{"compound": "MgCoFe4O8", "space_group": "R3m", "method": "r2SCAN+U", "1D u_rms(Mg) at 0 K [angstrom]": 0.048, "1D u_rms(Co) at 0 K [angstrom]": 0.040, "1D u_rms(Fe) at 0 K [angstrom]": 0.039, "1D u_rms(O) at 0 K [angstrom]": 0.052}